ordered NbAs0.125P0.875 in P1, neutral Nb vacancy (site 1 of 5), vs. pure elements, 32 atoms/cell by hybrid DFT (HSE06) (remark: doubtful: it includes the strain energy of another functional's geometry) -> formation energy 5.09 eV
Mg3La3Ir2Au in P-62m, (10-10) surface, 19.6 Å film by DFT (r2SCAN) -> work function 2.38 eV
Mn3Te8V, Ga incorporated on the Mn sublattice in a sheet, 1 out of 9 by DFT-PBEsol (remark: doubtful) -> net spin moment of the cell 24.69 μB
HfNb2Sn2Zr in I4mm by r2SCAN+SOC -> density of states within about 0.4 eV of the Fermi level 0.551 states/eV per atom
AuSbSn2 in R-3m, (10-10) surface plane, 6.1 Å slab by hybrid DFT (HSE06) (remark: doubtful: it includes the strain energy of another functional's geometry) -> surface energy 0.41 J/m²
AgPd5Zn4 in P4/mmm, (101) surface plane, 11.4 Å slab by DFT (r2SCAN) (remark: doubtful) -> work function 4.15 eV
Co2Ir3Ru2 in C2/m, (100) surface plane, 8.7 Å slab by vdW-DF-cx -> work function 4.72 eV
Hf2SSe7Ta2 in P3m1, neutral Ta self-interstitial, vs. pure elements, 36 atoms/cell by r2SCAN+D3(BJ) -> formation energy 1.06 eV